Computed values

A Zr atom (bonded to 4 N, and to 2 O of the surface) of intact adsorbed Zr(NEtMe)4 on hydroxyl-covered monoclinic ZrO2(-111) with a bridging OH density of 4.5 × 10¹⁴ cm⁻² (coverage 0.75 per nm²) was studied in HSE06 ΔSCF on r2SCAN+rVV10 geometries (remark: its lab check passed, but had no case like this; its calibration, in a metal, may not carry over; a bond of the surface opens; less sure for a transition metal in a compound), where its Zr 3d5/2 BE (vs. E_vac of the adsorbate-free surface, one-point calibration to experiment) equals 185.75 eV. interstitial hydrogen in amorphous indium titanium oxide (In:Ti = 5:1) (155-atom sample no. 5, Fermi level at the conduction band minimum, against ½H2) was studied in HISS (remark: a learned potential made the glass; the activation energy is too high, to judge by measurements on In-Ga-Zn oxides), where its E_form,min + E_mig (long-range), charge +1 equals 0.66 eV. near-interface N_O in an a-Al2O3/a-In3GaZn2O8 stack (2.4 Å into the amorphous In3GaZn2O8 from interface 1, at a site bonded to 2 Ga + 1 Zn) was studied in hybrid DFT (HSE06) (remark: one site in one model; the glass itself may hold the carrier; this method missed its lab check), where its (0/-1) charge transition level above the VBM of amorphous In3GaZn2O8 equals 2.14 eV, its energy from the 0/-1 transition level up to the amorphous In3GaZn2O8 CBM equals 0.12 eV, its (0/-1) charge transition level above the VBM of amorphous Al2O3 equals 1.98 eV and its energy from the 0/-1 transition level up to the amorphous Al2O3 CBM equals 3.45 eV. A Y atom (in C10H10O3Y; bonded to 8 C, and to 2 O of the surface) of the adsorbed product of the step O-Y(C5H5)2* + O3 → O-Y(C5H5)(C5H5O3)* (earlier: YCp3 binds at O-H and loses Cp as CpH) on (101) surface of α-cristobalite SiO2 with a single-silanol density of 4.9 nm⁻² (coverage 0.61 per nm²) was studied in r2SCAN+rVV10 (remark: the product may have lower forms), where its d_min(Y–C) equals 2.58 Å, its length of the longest yttrium–carbon bond equals 2.67 Å, its distance from Y to the nearest surface O atom equals 2.15 Å, its distance from Y to the farthest surface O atom bonded to it equals 2.45 Å and its height above the topmost non-hydrogen atom of the adsorbate-free surface equals 1.4 Å. Within hybrid DFT (HSE06), H_i near the SiO2/4H-SiC(1-100) interface (5.6 Å into the amorphous SiO2 from interface 2, bonded to 1 O at charge +1, bonded to 1 O at charge -1) (remark: one site in one model; shallow levels aren't counted; includes a wider rearrangement of the stack; its rebonding leaves an atom further out short of a bond; involves a charge that breaks a bond of the interface's own; the H stays a proton, with its electrons on the stack's own atoms; its depth differs with its charge) is found to have a thermodynamically stable charge state with EF at the 4H-SiC valence band maximum of 1 e and a q at EF = E_CBM (4H-SiC) of -1 e. The Se-Bi pair (Se_Si–Bi_Si) in silicon (net spin 0 μB at charge +1 and 1 μB at charge 0) was studied in HISS (remark: it has rearranged away from the named sites; this method missed its lab check), where its (0/1+) thermodynamic transition level above the valence band edge equals 1.29 eV and its (0/1+) thermodynamic transition level below the conduction band edge equals 0.13 eV. Ru(EtCp)2 adsorbed on Ru(10-15) precovered with 1.2 (EtCp) per nm² (1.69 nm² cell) was studied in rev-vdW-DF2 (remark: this method missed its lab check on clean surfaces; an adsorbate's ring lies on the surface, and has nearly left its metal; an adsorbed state may be short-lived), where its adsorption energy (negative values indicate binding) equals -2.57 eV and its ΔΔE_ads vs. clean surface (positive = weaker binding) equals 0.50 eV. Within DFT (r2SCAN), Mg on C's site in 3C-SiC in F-43m (charge +1, 1 unpaired electron, Mg relaxed off the site, like an interstitial beside a vacancy) (remark: rough, as its electronic state depends on the k-points) is found to have a Mg off-site displacement Δr of 1.32 Å. Within r2SCAN+rVV10//rev-vdW-DF2, CH2/Ir(100) (remark: the same calculation in rev-vdW-DF2 missed its lab check) is found to have a ΔE_form (ref. CH4(g) and H2(g)) of 0.30 eV. An In atom (bonded to 5 O; to 6 O without the defect; 2.36 Å from the defect) at an O vacancy holding one H (charge -1; as H on metal; the missing O was bonded to 2 In and 2 Zn; nearest metals Zn at 1.8 Å, Zn at 1.9 Å, In at 2.4 Å, In at 3.1 Å and Zn at 3.5 Å) in amorphous indium gallium zinc oxide with an atomic ratio of In:Ga:Zn = 2:1:3 was studied in HSE06 on r2SCAN geometries (remark: such values missed their lab check, which had only other elements; a learned potential made the glass; the structure isn't a minimum in HSE06; it may ionize in a larger cell; metals trap two of the electrons, and in HSE06 such forms are almost never as stable as charge +1; the sign means little, as η is near 1), where its C_Q(¹¹⁵In) equals -210 MHz. [WO2(C2H3O2)2(OH)(H2O)]− in water (distorted octahedral, singlet, ligand bound by 2 carboxyl O; ligand, in any protonation state: acetate) was studied in ωB97M-V/SMD//B3LYP-D4 with no outer waters, where its W charge in Knizia's intrinsic atomic orbital scheme equals 2.05 e, its mean intrinsic atomic orbital charge per acetate ligand equals -0.63 e, its average net charge per oxo ligand from IAO population analysis equals -0.73 e, its sum of IAO atomic charges over the OH ligand equals -0.46 e, its q_IAO(H2O ligand) equals 0.13 e and its most positive H atomic charge (IAO) equals 0.432 e. Within rev-vdW-DF2, an ordered monolayer of the amine C12H27N (R-NH2 → RNH2*, R = dodecyl) on clean ZrN(100) (3.82 molecules per nm², 2 per cell) is found to have a number of gauche defects in the chains of 0 per cell, a mean count of surface attachment bonds of 1 per molecule and a mean d(N_mol–Zr_surf) of 2.46 Å. An O atom (bonded to 2 Ga at 1.81 to 1.83 Å) (the lower in coupling of 2 such) in indium gallium oxide (amorphous, 1 In per 5 Ga) (defect-free, quenched sample 6) was studied in DFT (r2SCAN) (remark: such values missed their lab check; a learned potential made the glass; the sign means little, as η is near 1), where its ¹⁷O NMR quadrupolar coupling parameter C_Q equals -4.84 MHz and its quadrupolar asymmetry parameter ηQ equals 0.94. Within DFT (r2SCAN), Ti at the coincidence interface of Ir(111) with Ti(0001) (one solute atom per 1.02 nm², matched at 16:13 surface cells, rotated by 13.9°, Ti strained by 2.7% and 2.7%) (remark: not checked against measurements; an idealized interface, with no sites tried inside the Ti; the interface's composition is only metastable; the conductor would break within itself first) is found to have an energy of segregation to the free titanium fracture surface from substitutional solution in bulk iridium (negative when exothermic) of 3.74 eV. the step NH3* + O* → NH2* + OH* on θ-CuAl2(101) terminated by Al/Cu was studied in r2SCAN+rVV10//rev-vdW-DF2 (remark: the same calculation in rev-vdW-DF2 missed its lab check; the surface itself rearranges), where its ETS − EIS, with the reactants adsorbed separately as the initial state equals 0.71 eV. GaP (space group F-43m) doped with Zn to 1.5×10²¹ cm⁻³ (6.25% substitution of Ga) (periodic array of neutral dopants, at the undoped r2SCAN lattice, no spin-orbit coupling) was studied in TASK on r2SCAN geometries (remark: not checked against measurements), where its ratio of doped to pristine band group velocity at the Fermi level, with supercell folding corrected for equals 0.98, its spectral weight of the unfolded band at the Fermi surface equals 86 %, its contribution of zinc orbitals to the band on the Fermi surface (FS) equals 5.1 % and its wavefunction weight of the undoped band on the replaced atom at kF equals 1.7 %. Cleavage along the (100) plane of scandium nitride in Fm-3m, no. 225 (cut between atomic planes 2.25 Å apart, with Sc and N outermost on both sides) was studied in DFT (r2SCAN) (remark: on a k-mesh that may miss the band edges), where its computed bandgap at a rigid opening displacement of 1.4 Å equals 0.33 eV, its computed bandgap at a rigid opening displacement of 1.9 Å equals 0.33 eV, its computed bandgap at a rigid opening displacement of 2.6 Å equals 0.33 eV and its computed bandgap at a rigid opening displacement of 3.6 Å equals 0.33 eV. A Hf atom (bonded to 6 O at 1.92 to 2.22 Å; 4.0 Å from the defect's centre; 1.7 Å into the monoclinic HfO2 from the interface) at interstitial H (charge +1; 0.5 Å into the amorphous SiO2 from the interface) in a stack of monoclinic HfO2(001)/amorphous SiO2 stack was studied in HSE06 ΔSCF (remark: atoms' shifts narrowly missed their lab check; one small model of the interface; the frozen core made Hf's shifts 21% too large in test molecules), where its change in the same atom's Hf 4f binding energy on introducing the defect equals 0.32 eV. The Ti-Al pair (Ti_Mg–Al_Mg) in magnesium oxide (charge 0, spin 3/2, about C2v symmetry) was studied in r2SCAN on HSE06 geometries, where its net unpaired spin on all aluminum atoms combined equals 0.01 electrons, its net unpaired spin on all magnesium atoms combined equals 0.30 electrons, its net unpaired spin on all oxygen atoms combined equals 0.53 electrons and its net unpaired spin on all titanium atoms combined equals 2.15 electrons. Within hybrid DFT (HSE06), the H-Ti pair (H_i–Ti_Hf) in HZO in Pc, no. 7 (polar orthorhombic phase, Hf and Zr in alternate (001) planes, charge -3, spin 1, about C1 symmetry, nucleus: Ti with 7 O at 2.18 to 2.42 Å, part of the defect and with the most spin) (remark: transition-metal guests' couplings missed their lab check; much of the isotropic part may be the PAW potential's error; the orbital term is left out, and may be large) is found to have a ⁴⁷Ti isotropic hyperfine coupling constant of 41.4 MHz. an O vacancy with added F near the interface of orthorhombic Hf0.5Zr0.5O2(100) on amorphous SiO2 (3.0 Å into the orthorhombic Hf0.5Zr0.5O2 from interface 1) was studied in hybrid DFT (HSE06) (remark: one site in one model; a nearby site is lower; a lower state of another sort isn't counted; not checked against measurements), where its passivation ΔE (exothermic negative) for atom exchange with F2 molecules, Fermi level at mid-gap in orthorhombic Hf0.5Zr0.5O2 equals -4.75 eV and its passivation reaction energy (negative if exothermic) from HF, releasing 1/2 H2 (Fermi level at mid-gap of orthorhombic Hf0.5Zr0.5O2) equals -1.84 eV. Within PBEsol on HSE06 geometries, the Hf-Al pair (Hf_Ge–Al_Ge) in quartz-type germanium dioxide (charge 0, spin 1/2, about C1 symmetry, nucleus: Ge with 4 O at 1.73 to 1.75 Å, 3.62 Å from the atom with the most spin) (remark: HSE06, which gave the structure, may spread the hole too far; the sign means little, as η is near 1) is found to have an e²qQ/h of ⁷³Ge of 10.4 MHz. An O atom (bonded to 3 In; to 4 In without the defect; 2.77 Å from the defect) at an O vacancy (charge +2; the missing O was bonded to 4 In; nearest metals In at 2.4 Å, In at 2.4 Å, In at 2.6 Å, In at 2.7 Å and In at 3.6 Å) in indium zinc oxide (amorphous, 5 In per 1 Zn) was studied in DFT (r2SCAN) (remark: such values missed their lab check; a learned potential made the glass), where its ¹⁷O NMR quadrupolar coupling parameter C_Q equals -3.16 MHz and its quadrupolar asymmetry parameter ηQ equals 0.47. Within PBEsol on rescaled r2SCAN geometries, an extra C atom in amorphous Ru80P20 (in one cell, at the most stable site, with nearby atoms Ru 2.06, Ru 2.07, Ru 2.07, Ru 2.11, Ru 2.19, Ru 2.20 Å away, without zero-point energy) (remark: not checked against measurements; a learned potential made the glass) is found to have a lowest-energy-site solution energy per atom vs. diamond of 0.27 eV.